crystal & symmetry & theory & result \\
\hline
FeI$_4$Zn & I$\bar{4}$, no. 82 & r²SCAN+U+rVV10 & per-atom electron population of the occupied Zn(3d) states 10; barycentre of the filled part of the Zn 3d band referenced to the valence band edge E$_v$ -6.23 eV; per-atom electron population of the occupied Fe(3d) states 6.3; barycentre of the filled part of the Fe 3d band referenced to the valence band edge E$_v$ -3.97 eV; per-atom electron population of the occupied I(5p) states 5.5; barycentre of the filled part of the I 5p band referenced to the valence band edge E$_v$ -1.63 eV \\
Ga$_2$Y$_3$Zn$_4$ & C2/m, no. 12 & r2SCAN & width of the hyperbolic frequency range 0.00 eV; average interband ε₂ between 800 and 2500 nm 27 \\
Br$_8$Ga$_2$Mn & C2/m, no. 12 & r²SCAN+U+rVV10 & volume 30.7 Å³ per atom \\
AuBaCu$_5$P$_2$ & P4/mmm, no. 123 & r2SCAN & imaginary part of the interband dielectric function at 3 eV 9.6; imaginary part of the interband dielectric function at 5 eV 5.9 \\
CaGe$_2$Y$_2$ & P4/mbm, no. 127 & r2SCAN & per-atom electron population of the occupied Y(4d) states 2.1; Y 4d-band center vs. E$_F$ (occupied states) -1.76 eV; per-atom electron population of the occupied Ge(4s) states 1.4; Ge 4s-band center vs. E$_F$ (occupied states) -8.54 eV; per-atom electron population of the occupied Ge(4p) states 3.3; Ge 4p-band center vs. E$_F$ (occupied states) -2.37 eV \\
AgLa$_3$Zn$_8$ & R3m, no. 160 & r2SCAN & free-carrier plasma frequency 3.11 eV; RMS Fermi velocity 4.02 ×10⁵ m/s; product of resistivity and mean free path 22.0 ×10⁻¹⁶ Ω m²; ω$_p$,min 2.91 eV; largest principal value of ω$_p$ 3.20 eV; ρλ product along the best axis 20.7 ×10⁻¹⁶ Ω m² \\
AlHf$_3$Sb$_2$Zr$_3$ & P$\bar{6}$2m, no. 189 & r2SCAN & optical dielectric constant (real part, 633 nm) -0.41; imaginary part of the dielectric function at 633 nm 23 \\
AuGa$_2$Rh$_2$ & P4/mbm, no. 127 & r2SCAN & ρ × λ (worst axis) 14.2 ×10⁻¹⁶ Ω m² \\